First-principles data

We ran harmonic transition-state theory on RPBE//rev-vdW-DF2 on RuO(CH2CHCHCH2)* → RuO* + CH2CHCHCH2* on Ru(10-11) and found that its 200 °C forward rate constant, log10(k/s⁻¹) is 1.3, its 300 °C forward rate constant, log10(k/s⁻¹) is 3.3, its 400 °C forward rate constant, log10(k/s⁻¹) is 4.7 and its 300 °C reverse rate constant per site at unit coverages, log10(k/s⁻¹) is 4.0.